Compound	Symmetry	Case	Method	Result
ordered Si0.5Ge0.5S2	No. 82	ε_biax = -3% in the (100) plane, all other strains zero	SevenNet-l3i5 (machine-learned potential)	E(ε) − E(0) 8.769 meV/atom; mean in-plane normal stress in the tension-positive convention -2.053 GPa
Co2PdFe4	No. 107	biaxially strained by -0.8% in the (110) plane	MACE-MPA-0 (machine-learned potential)	E(ε) − E(0) 1.728 meV/atom; mean in-plane normal stress in the tension-positive convention -2.847 GPa
RuPtCoAl3	No. 99	biaxially strained by -3% in the (001) plane	PET-OMat-S (machine-learned potential)	E(ε) − E(0) 22.82 meV/atom; mean in-plane normal stress in the tension-positive convention -8.873 GPa
BaAg2SiO3Se	Cmm2	+2% biaxial strain in the (100) plane	DFT-PBEsol	E(ε) − E(0) 3.592 meV/atom; mean in-plane normal stress in the tension-positive convention 1.598 GPa
C2H6N10S2	No. 2	ε_biax = +1% in the (001) plane, all other strains zero	r2SCAN+D3(BJ)	E(ε) − E(0) 0.383 meV/atom; mean in-plane normal stress in the tension-positive convention 0.587 GPa
TaNbO5	No. 6	biaxially strained by +2.4% in the (001) plane	DFT-PBEsol	E(ε) − E(0) 21.63 meV/atom; mean in-plane normal stress in the tension-positive convention 10.64 GPa
L21 TiRu2Si	-	+0.5% [110] uniaxial strain	DFT-r2SCAN	E(ε) − E(0) 0.313 meV/atom; uniaxial stress (tension positive) 1.786 GPa
Sr2SnO4	No. 14	+1.6% [010] uniaxial strain	SevenNet-0 (machine-learned potential)	E(ε) − E(0) 1.377 meV/atom; uniaxial stress (tension positive) 1.589 GPa